Calculated properties

r2SCAN+U gives NaCoPO4 [Pnma] a quadrupole coupling size (Co) of 83.8 MHz, a highest NQR line (Co) of 16.6 MHz, a field gradient Vzz (P) of -0.79 ×10²¹ V/m² and a field gradient's asymmetry (P) of 0.56.
r2SCAN gives CaTiPt [P4/nmm] a quadrupole coupling size (Ti) of 12.2 MHz and a highest NQR line (Ti) of 2.60 MHz.
r2SCAN predicts that Ta₃Al₂ [P4₁32] has a quadrupole coupling size (Al) of 3.59 MHz and a highest NQR line (Al) of 1.08 MHz.
r2SCAN+rVV10 gives C14H18F4I2N2S2 [P-1] a quadrupole coupling size (S) of 43.8 MHz, a highest NQR line (S) of 23.1 MHz, a field gradient Vzz (I) of 130 ×10²¹ V/m², a field gradient's asymmetry (I) of 0.11, a quadrupole coupling size (I) of 2168 MHz and a highest NQR line (I) of 649 MHz.
r2SCAN+U predicts that MgMoF₅ [C2/c] has a quadrupole coupling size (Mo) of 4.93 MHz and a highest NQR line (Mo) of 1.42 MHz.
r2SCAN+rVV10 gives KHgAs [P6₃/mmc] a quadrupole coupling size (As) of 161 MHz and a highest NQR line (As) of 80.7 MHz.
r2SCAN+rVV10 gives CaInBi [Pnma] a quadrupole coupling size (In) of 204 MHz, a highest NQR line (In) of 33.0 MHz, a field gradient Vzz (Bi) of 49.8 ×10²¹ V/m², a field gradient's asymmetry (Bi) of 0.50, a quadrupole coupling size (Bi) of 508 MHz and a highest NQR line (Bi) of 83.0 MHz.
r2SCAN predicts that Na₂Cu₂ZrSe₄ [C2/m] has a quadrupole coupling size (Cu) of 8.29 MHz, a highest NQR line (Cu) of 4.27 MHz, a field gradient Vzz (Zr) of -3.26 ×10²¹ V/m², a field gradient's asymmetry (Zr) of 0.62, a quadrupole coupling size (Zr) of 13.9 MHz and a highest NQR line (Zr) of 3.91 MHz.
r2SCAN predicts that Ta₂VCr₃ [R3̄m] has a quadrupole coupling size (V) of 0.790 MHz, a highest NQR line (V) of 0.169 MHz, a field gradient Vzz (Cr) of 1.05 ×10²¹ V/m², a field gradient's asymmetry (Cr) of 0.96, a quadrupole coupling size (Cr) of 3.83 MHz and a highest NQR line (Cr) of 2.19 MHz.
r2SCAN+rVV10 gives Li₂HgSI₂ [Cmc2₁] a quadrupole coupling size (S) of 24.7 MHz, a highest NQR line (S) of 12.7 MHz, a field gradient Vzz (I) of -4.43 ×10²¹ V/m², a field gradient's asymmetry (I) of 0.59, a quadrupole coupling size (I) of 73.7 MHz and a highest NQR line (I) of 20.8 MHz.
r2SCAN gives BaMnO2Se [Cmcm] a quadrupole coupling size (Mn) of 85.8 MHz, a highest NQR line (Mn) of 25.7 MHz, a field gradient Vzz (O) of -4.21 ×10²¹ V/m², a field gradient's asymmetry (O) of 0.49, a quadrupole coupling size (O) of 2.61 MHz and a highest NQR line (O) of 0.750 MHz.
r2SCAN+rVV10 predicts that Sr₂La₄As₃O₂ [I4/mmm] has a quadrupole coupling size (La) of 64.6 MHz, a highest NQR line (La) of 13.6 MHz, a field gradient Vzz (O) of 0.09 ×10²¹ V/m², a field gradient's asymmetry (O) of 0.00, a quadrupole coupling size (O) of 0.057 MHz and a highest NQR line (O) of 0.017 MHz.
r2SCAN predicts that BaBiTeO₆ [P312] has a quadrupole coupling size (Bi) of 160 MHz, a highest NQR line (Bi) of 26.7 MHz, a field gradient Vzz (Te) of 2.12 ×10²¹ V/m², a field gradient's asymmetry (Te) of 0.00, a field gradient Vzz (O) of 10.5 ×10²¹ V/m² and a field gradient's asymmetry (O) of 0.69.
r2SCAN gives LaIr2GaSn [P4/nmm] a quadrupole coupling size (Ga) of 2.28 MHz, a highest NQR line (Ga) of 1.14 MHz, a field gradient Vzz (Sn) of -6.21 ×10²¹ V/m² and a field gradient's asymmetry (Sn) of 0.00.
r2SCAN predicts that CeCu2NpO2S2 [P4mm] has a quadrupole coupling size (O) of 0.525 MHz and a highest NQR line (O) of 0.152 MHz.
r2SCAN gives BaTaTeO₆ [P3̄1c] a quadrupole coupling size (Ta) of 119 MHz, a highest NQR line (Ta) of 25.5 MHz, a field gradient Vzz (Te) of 0.38 ×10²¹ V/m², a field gradient's asymmetry (Te) of 0.00, a field gradient Vzz (O) of 7.64 ×10²¹ V/m² and a field gradient's asymmetry (O) of 0.17.
r2SCAN gives InNbTeO₅(TeO₃) [Pca2₁] a quadrupole coupling size (Nb) of 61.0 MHz and a highest NQR line (Nb) of 9.95 MHz.
r2SCAN predicts that Rb₃BaBi(P₂O₇)₂ [P2₁] has a quadrupole coupling size (Bi) of 153 MHz and a highest NQR line (Bi) of 24.6 MHz.
r2SCAN gives Y₂O(CN₂)₂ [C2/c] a quadrupole coupling size (O) of 1.10 MHz and a highest NQR line (O) of 0.329 MHz.
r2SCAN+U gives LiNpClF₄ [C2/m] a quadrupole coupling size (Cl) of 9.64 MHz and a highest NQR line (Cl) of 5.07 MHz.
r2SCAN+rVV10 gives CsSrVS₄ [P2₁/m] a quadrupole coupling size (Sr) of 31.4 MHz, a highest NQR line (Sr) of 4.98 MHz, a field gradient Vzz (V) of -1.55 ×10²¹ V/m², a field gradient's asymmetry (V) of 0.02, a quadrupole coupling size (V) of 1.95 MHz and a highest NQR line (V) of 0.417 MHz.
r2SCAN gives Ba₃LaInW₂O₁₂ [R3m] a quadrupole coupling size (In) of 18.3 MHz and a highest NQR line (In) of 3.05 MHz.
r2SCAN gives MgIn₁₄Bi [Amm2] a quadrupole coupling size (Bi) of 283 MHz and a highest NQR line (Bi) of 47.2 MHz.
r2SCAN predicts that SrPt₂ZnGa₂ [P3̄m1] has a quadrupole coupling size (Zn) of 8.89 MHz, a highest NQR line (Zn) of 2.67 MHz, a field gradient Vzz (Ga) of 7.80 ×10²¹ V/m², a field gradient's asymmetry (Ga) of 0.00, a quadrupole coupling size (Ga) of 32.3 MHz and a highest NQR line (Ga) of 16.1 MHz.